Q: What does rev-vdW-DF2 give for subsurface H interstitial at the Si-terminated CoSi$_2$(111) surface (2.0 H atoms/nm², most stable site up to 2.58 Å deep) (remark: this method missed its lab check on pure metals; the thin clean slab is slightly more stable with its upper planes slid)?
A: The energy change per hydrogen atom absorbed from H$_2$ gas (negative if energy is released) is 0.77 eV and the ΔE vs. H(ads) is 1.13 eV.

Task: estimate the harmonic transition-state theory on rev-vdW-DF2 result for the dissociation of adsorbed CH$_3$C(C)CHCC to adsorbed CH$_3$C(C)CHC and C on the Ru(0001) surface with atomic oxygen preadsorbed at a coverage of 11.8 nm⁻² (1.02 nm² cell) (remark: this method missed its lab check on clean surfaces' barriers).
Answer: log10 k$_{fwd}$ (s⁻¹) at 200 °C -6.0, log10 k$_{fwd}$ (s⁻¹) at 300 °C -2.7, log10 k$_{fwd}$ (s⁻¹) at 400 °C -0.4 and base-10 logarithm of the per-site reverse rate constant in s⁻¹ at 300 °C and unit coverages 3.9

Q: What does HSE06 at r²SCAN's lattice give for the complex formed by a Ti-for-Si substitution and a C antisite on the Si site (TiSi–CSi) in 4H-SiC (4H polytype, charge 0, C1 symmetry, local vibrational mode: the 2nd highest of 5 found about its light atoms, mostly of atoms other than the defect's C, in a phonon gap) (remark: its lab check passed, but had no case like this; the defect has a further local mode, which wasn't calculated)?
A: The ν$_{harm}$ is 712 cm-1.

Task: estimate the DD-RSH-CAM result for a Sr-for-Mg substitution (SrMg) in periclase (MgO) (remark: the host's gap may be too wide).
Answer: transition level ε(+/0) measured from the VBM 1.20 eV and transition level ε(+/0) measured down from the CBM 7.32 eV

Task: estimate the ωB97M-V/SMD//B3LYP-D4 result for aqueous acid attack by H$_3$O⁺ on cluster-modeled GaP (Ga(OH)$_2$(H$_2$O)-PH$_2$) with hydrolytic Ga-P bond rupture (2 further explicit waters, etchant at 1 mol/L, hydrolysis) (remark: this method missed its lab check; the metal has fewer neighbors than in many solids, so may react far more easily than its film; the metal may hold too few waters; ωB97M-V's barriers on metals are below measured ones).
Answer: electronic part (gas phase) of the Gibbs activation barrier at 25 °C 111.3 kJ/mol, continuum solvation correction ΔΔG_solv to the free-energy barrier at 25 °C -33.5 kJ/mol, ΔZPVE term in ΔG‡ (25 °C) -11.1 kJ/mol, thermal correction to ΔH‡ at 25 °C (ZPE not included) -2.3 kJ/mol and ΔG‡ − ΔH‡ at 25 °C (entropic term, −TΔS‡) 6.1 kJ/mol

Q: What does r2SCAN give for a Zn atom (bonded to 5 O at 1.94 to 2.18 Å) in reduced-density amorphous InGaZnO$_4$ (ρ = 4.75 g cm⁻³) (defect-free, quenched sample 3) (remark: such values missed their lab check; a learned potential made the glass; the sign means little, as η is near 1)?
A: The ⁶⁷Zn quadrupolar coupling constant C_Q is 8.9 MHz and the EFG asymmetry parameter η is 0.96.

Task: estimate the DD-PBE0 on HSE06 geometries result for the complex formed by a N-for-O substitution and a N-for-O substitution (NO–NO) in corundum (Al$_2$O$_3$) (charge +2, spin 1, about C1 symmetry) (remark: such values missed their lab check; not corrected for spin contamination).
Answer: spin-spin contribution to the zero-field splitting D 20883 MHz and magnitude of the zero-field splitting parameter E (spin-spin contribution only) 198 MHz

Task: estimate the HSE06 result for a Cu-for-Hf substitution (CuHf) in monoclinic HfO$_2$ (in its lowest form at each charge) (remark: the supercell may bias an open shell's anisotropy; not checked against measurements).
Answer: lowest eigenvalue of the elastic dipole tensor in charge state -2, with the Fermi level at the VBM (positive for lattice expansion) -1.4 eV, intermediate principal double-force moment of the defect (elastic dipole, positive = expansive), charge -2, Fermi level at the top of the valence band 3.7 eV and P$_1$ in the -2 charge state for E$_F$ = E$_v$ (elastic dipole principal values ordered P$_1$ ≥ P$_2$ ≥ P$_3$, positive for dilatation of the crystal) 8.5 eV

Task: estimate the HSE06 + transition-state theory with a kT/h prefactor result for the •Si≡Si3 defect near the HfO$_2$/Si(001) interface (0.6 Å into the Si from interface 1, the upper (001) face of Si against HfO2, total charge 0, reaction: Si-H → H in one of that atom's back bonds) (remark: one path at one site in one model; this method missed its lab check).
Answer: log10 k$_f$ (k$_f$ in s⁻¹, ZPE-corrected) at 125 °C -5.4 and log10 k$_f$ (k$_f$ in s⁻¹, ZPE-corrected) at 400 °C 2.3

Task: estimate the B2GP-PLYP-D3(BJ)//ωB97X-D3(BJ) result for the gas-phase dissociative electron attachment e⁻ + AsHMe2 → AsHMe + CH3⁻ (remark: not checked against measurements).
Answer: thermochemical onset at 0 K 2.68 eV

Q: What does LC-ωPBE-D3(BJ)/SMD//B3LYP-D4 give for H$_3$PO$_4$-assisted hydrolysis of the Si–O bond in Si(OH)$_3$-OZr(OH)$_3$ (zirconium silicate cluster model) in aqueous solution (3 further explicit waters, etchant at 1 mol/L, associative path) (remark: this method missed its lab check; the metal has fewer neighbors than in many solids, so may react far more easily than its film; the metal may hold too few waters; forms with a further bridge, which can be much lower, were left out)?
A: The Gibbs free energy barrier at 25 °C (largest rise from the reactants or any preceding minimum) is 86.8 kJ/mol and the base-10 logarithm of the per-bond Eyring rate in s⁻¹ at 25 °C and an etchant concentration of 1 mol L⁻¹ is -2.4.

Q: What does r²SCAN+rVV10 give for one triplet O2 molecule in Si$_4$O$_5$N$_2$ (amorphous) (at one cell's bottleneck, in a ring of 7 Si, 2 N and 5 O atoms, centred 2.02 Å from the nearest atom of the undisturbed glass, closest contact O to N 2.32 Å, at the transition state) (remark: a learned potential made the glass; the search can miss sites where the gas takes an electron or reacts)?
A: The highest harmonic eigenfrequency of the guest with the glass immobilised is 1560 cm-1, the rigid-host harmonic frequency ω of guest mode 2 (in descending order of frequency) is 370 cm-1, the ω$_{harm}$ of the guest (3rd highest mode, fixed host) is 350 cm-1, the 4th highest harmonic frequency from the guest-only partial Hessian is 240 cm-1 and the 5th highest harmonic frequency from the guest-only partial Hessian is 130 cm-1.

Task: estimate the TASK result for a Ga dangling bond (backed by three N) with added O near the interface of SiO2 on the polar faces of GaN (0.6 Å into the GaN from interface 1, the Ga face, (0001), of GaN against SiO2) (remark: one site in one model; shallow levels aren't counted; a lower structure may be missing; the passivant also bonds to other atoms; a nearby site is lower; a lower state of another sort isn't counted).
Answer: q(E$_F$ = E$_{VBM}$), GaN 1 e and q(E$_F$ = E$_{CBM}$), GaN -1 e

Q: What does rev-vdW-DF2 give for crystalline SiH$_4$ (molecular crystal, space group P212121, 4 formula units per primitive cell, hypothetical packing copied from the Ge analogue) (remark: this method missed its lab check on differences between like compounds; the crystal has an imaginary mode; this functional's sublimation energies depend on the pseudopotentials)?
A: The electronic sublimation energy (no vibrational corrections) is 21.0 kJ/mol, the enthalpy of sublimation at 298 K is 16.2 kJ/mol, the E$_{coh}$ (relative to isolated molecules at the in-crystal geometry) is 21.1 kJ/mol and the energy change on relaxing an isolated molecule from its crystal geometry is 0.0 kJ/mol.

Q: What does r²SCAN+rVV10 on rev-vdW-DF2 geometries give for an ordered monolayer of the sulfonic acid C10H5F17O3S (R-SO3H → RSO3* + H*, R = 1H,1H,2H,2H-perfluorodecyl, H* on a surface anion) on unfunctionalized Cu$_2$O(111) (2.15 molecules per nm², 2 per cell) (remark: this kind of calculation missed its lab check; such changes were mostly too negative; a non-stoichiometric surface may be more stable; includes a rearrangement of the surface)?
A: The coating-induced vacuum level shift without band bending is -0.02 eV.

Q: What does harmonic transition-state theory on RPBE//rev-vdW-DF2 give for H loss from COOH* to give CO$_2$* and H* on Si-terminated C49-TiSi$_2$(021) (a axis shortest, b axis longest)?
A: The log10 k$_{fwd}$ (s⁻¹) at 200 °C is 4.1, the log10 k$_{fwd}$ (s⁻¹) at 300 °C is 5.6, the log10 k$_{fwd}$ (s⁻¹) at 400 °C is 6.6 and the base-10 logarithm of the per-site reverse rate constant in s⁻¹ at 300 °C and unit coverages is 3.3.